Q: What does PET-OMat-S (machine-learned potential) give for ZrMoN2 (space group P-6)?
A: The G_Hill is 128.8 GPa, the Young's modulus (Voigt–Reuss–Hill average) is 332.0 GPa, the single-crystal elastic constant C11 is 412.9 GPa, the single-crystal elastic constant C12 is 203.1 GPa, the single-crystal elastic constant C13 is 153.2 GPa and the single-crystal elastic constant C33 is 513.1 GPa.

Q: What does SevenNet-l3i5 (machine-learned potential) give for LaLuNb2O8 (space group C2)?
A: The wavenumber of the lowest-lying optical phonon at the Brillouin zone centre (negative if imaginary) is 96.56 cm⁻¹.

Q: What does PET-OMat-S (machine-learned potential) give for MgCd₃Hg₃Te₇ (magnesium cadmium mercury telluride) (space group R3m, no. 160) (-1% biaxial strain in the (0001) plane)?
A: The cell volume per atom is 35.9 Å3/atom.

Task: estimate the r2SCAN meta-GGA result for ZrTi3Si4 (space group Pmmm).
Answer: density of states within about 0.2 eV of the Fermi energy 0.496 states/eV per atom

Task: estimate the rSCAN result for NiAgCu₂ intermetallic (space group R3̄m, no. 166).
Answer: net magnetic moment μ 0.07 Bohr magnetons per atom

Q: What does r2SCAN meta-GGA give for Rb₃As₅O₉ (space group P31m, no. 157)?
A: The single-crystal elastic constant C13 is 7.90 GPa, the single-crystal elastic constant C33 is 26.51 GPa, the single-crystal elastic constant C44 is 4.00 GPa and the Voigt-Reuss-Hill Poisson ratio ν_VRH is 0.305.

Q: What does r2SCAN meta-GGA give for SnGeO₄ (space group P4̄2₁m, no. 113)?
A: The a-axis lattice constant is 4.588 Å, the length of lattice vector c is 6.100 Å, the ρ_calc is 6.604 g/cc and the ⟨d_NN⟩ is 1.923 Å.

Q: What does DFT (PBE) give for PdNiSi₂ (palladium nickel silicide) (space group Pmn2₁, no. 31) (+1% biaxial strain in the (010) plane)?
A: The D(E_F) is 0.330 states/eV per atom, the elastic strain energy is 2.226 meV per atom and the average in-plane normal stress (+ tensile, − compressive) is 2.527 GPa.

Q: What does SevenNet-0+D3(BJ) (machine-learned potential) give for Ca₂NF (space group P3̄m1, no. 164)?
A: The single-crystal elastic constant C44 is 6.73 GPa.

Task: estimate the r2SCAN meta-GGA result for LiAgB₂ (lithium silver boride) (space group P6̄m2, no. 187) (at 6 GPa).
Answer: cell volume per atom 11.0 Å3/atom

Task: estimate the PET-MAD-S 1.6 (machine-learned potential) result for InB2P3 (space group R3).
Answer: G_Hill 57.02 GPa, Young's modulus (Voigt–Reuss–Hill average) 141.8 GPa, single-crystal elastic constant C11 196.7 GPa, single-crystal elastic constant C12 56.33 GPa, single-crystal elastic constant C13 55.93 GPa and single-crystal elastic constant C33 120.5 GPa

Task: estimate the DFT (PBE) result for GeSi₃O₈ (space group P2/m, no. 10) (+2% biaxial strain in the (001) plane, other dimensions held).
Answer: orientationally averaged effective hole mass (harmonic average) 1.341 m0, elastic strain energy 12.73 meV per atom and average in-plane normal stress (+ tensile, − compressive) 12.19 GPa